Computed values

Task: estimate the SCAN result for the (11-20) surface of Pb2SSe (space group R-3m) (10.8 Å film) (remark: doubtful: it includes the strain energy of another functional's geometry).
Answer: surface energy 0.5 J/m²

Q: What does EAM (force field) give for a (001)-oriented surface of TaW2 intermetallic (space group No. 69) (t_film = 20.4 Å)?
A: The surface energy is 2.5 J/m².

Task: estimate the DFT (PBEsol) result for a (100)-oriented surface of Pt2GeSi (space group No. 31) (t_film = 5.4 Å).
Answer: surface energy 1.5 J/m²

Q: What does SevenNet-0 (machine-learned potential) give for a (11-20)-oriented surface of AlGaNP (space group No. 156) (t_film = 5.3 Å)?
A: The surface energy is 0.5 J/m².

Task: estimate the DFT (PBE) result for a (001)-oriented surface of rock salt yttrium monosulfide (space group No. 225) (t_film = 13.8 Å).
Answer: surface energy 0.5 J/m²

Task: estimate the DFT (PBEsol) result for a (11-20)-oriented surface of Zn3S2Se (space group No. 156) (t_film = 7.7 Å).
Answer: surface energy 0.5 J/m²

Q: What does PET-OMAD-S+D3(BJ) (machine-learned potential) give for a (10-10)-oriented surface of wurtzite cuprous chloride (t_film = 9.9 Å) (remark: doubtful: the cells may differ in a second way, such as a distortion that only some of them made, so their differences needn't come from the stated change)?
A: The surface energy is 0.1 J/m².

Q: What does DFT (PBEsol) give for a (100)-oriented surface of magnesium zinc oxide Mg4ZnO5 (space group No. 12) (t_film = 17.2 Å)?
A: The surface energy is 3.1 J/m².

Q: What does DFT (PBE) give for a (10-10)-oriented surface of α-sodium disulfide (t_film = 17.7 Å)?
A: The surface energy is 0.4 J/m².

Task: estimate the DFT (PBE) result for a (110)-oriented surface of Li2AgAl intermetallic (space group No. 216) (t_film = 8.8 Å) (remark: doubtful: it includes the strain energy of another functional's geometry).
Answer: surface energy 0.9 J/m²

Q: What does r2SCAN+D3(BJ) give for a (100)-oriented surface of In3P2Sb (space group No. 119) (t_film = 8.8 Å) (remark: doubtful: it includes the strain energy of another functional's geometry)?
A: The surface energy is 0.7 J/m².

Task: estimate the MACE-MPA-0 (machine-learned potential) result for the (100) surface of InGaAs2 (space group C2) (21.1 Å film).
Answer: surface energy 0.5 J/m²

Q: What does DFT (PBE) give for a (100)-oriented surface of lithium iron phosphide LiFeP (space group No. 129) (t_film = 3.6 Å) (remark: doubtful: it includes the strain energy of another functional's geometry)?
A: The surface energy is 1.6 J/m².

Task: estimate the SevenNet-0 (machine-learned potential) result for the (100) surface of HfO2 (space group P42/nmc) (9.0 Å film).
Answer: surface energy 1.4 J/m²

Task: estimate the PET-MAD-S 1.6 (machine-learned potential) result for a (100)-oriented surface of Si2CGe (space group No. 115) (t_film = 15.6 Å).
Answer: surface energy 0.8 J/m²

Task: estimate the DFT (PBE) result for a (10-10)-oriented surface of tantalum niobium carbide TaNb2C3 (space group No. 164) (t_film = 11.0 Å).
Answer: surface energy 3.1 J/m²

Q: What does DFT (PBE) give for a (11-20)-oriented surface of Al2Ga3P2As3 (space group No. 160) (t_film = 4.0 Å)?
A: The surface energy is 0.5 J/m².

Q: What does DFT-LDA give for a (100)-oriented surface of calcium palladium germanide CaPd2Ge2 (space group No. 139) (t_film = 4.3 Å) (remark: doubtful: it includes the strain energy of another functional's geometry)?
A: The surface energy is 1.2 J/m².

Q: What does PET-OMat-S (machine-learned potential) give for the (111) surface of L12 ZnPt3 (space group Pm-3m) (6.8 Å film)?
A: The surface energy is 1.4 J/m².

Q: What does RPBE give for a (111)-oriented surface of copper (Cu) (t_film = 10.3 Å)?
A: The surface energy is 1.5 J/m².
Experiment gives Cu (Fm-3m) a mean surface energy of 1.7 J/m² (solid-vapor).

Q: What does DFT (PBE) give for a (11-20)-oriented surface of GaAgSeTe (space group No. 156) (t_film = 3.8 Å) (remark: doubtful: the cells may differ in a second way, such as a distortion that only some of them made, so their differences needn't come from the stated change)?
A: The surface energy is -0.2 J/m².

Q: What does PET-OMat-S (machine-learned potential) give for a (100)-oriented surface of WMoNi4 intermetallic (space group No. 12) (t_film = 7.6 Å)?
A: The surface energy is 2.5 J/m².

Task: estimate the SevenNet-0+D3(BJ) (machine-learned potential) result for a (001)-oriented surface of argutite (germania) (t_film = 7.2 Å).
Answer: surface energy 2.3 J/m²

Task: estimate the r2SCAN meta-GGA result for a (11-20)-oriented surface of Ge3C (space group No. 156) (t_film = 5.4 Å) (remark: doubtful: it includes the strain energy of another functional's geometry).
Answer: surface energy 0.7 J/m²

Task: estimate the DFT (PBE) result for a (100)-oriented surface of GaIn4P2As3 (space group No. 44) (t_film = 4.2 Å).
Answer: surface energy 0.4 J/m²

Q: What does WC give for a (110)-oriented surface of CaSrSbI (space group No. 123) (t_film = 13.2 Å) (remark: doubtful: it includes the strain energy of another functional's geometry)?
A: The surface energy is 0.3 J/m².

Task: estimate the vdW-DF-cx result for a (11-20)-oriented surface of indium gallium nitride InGaN2 (space group No. 160) (t_film = 6.8 Å) (remark: doubtful: it includes the strain energy of another functional's geometry).
Answer: surface energy 1.6 J/m²

Q: What does r2SCAN meta-GGA give for the (110) surface of half-Heusler YAuSn (space group F-43m) (7.0 Å film)?
A: The surface energy is 1.3 J/m².

Task: estimate the DFT (PBEsol) result for a (100)-oriented surface of titanium iridium silicide TiIrSi2 (space group No. 31) (t_film = 5.9 Å).
Answer: surface energy 1.6 J/m²

Q: What does vdW-DF-C09 give for a (001)-oriented surface of Ni3In2Bi2 intermetallic (space group No. 12) (t_film = 5.1 Å)?
A: The surface energy is 1.1 J/m².

Q: What does MACE-MPA-0 (machine-learned potential) give for a (110)-oriented surface of platinum (Pt) (t_film = 12.5 Å)?
A: The surface energy is 2.1 J/m².
Measurements on Pt (Fm-3m) find a mean surface energy of 2.28 J/m² (polycrystal).

Q: What does MACE-MPA-0 (machine-learned potential) give for the (100) surface of WMo3N2 (space group Imm2) (8.4 Å film)?
A: The surface energy is 2.0 J/m².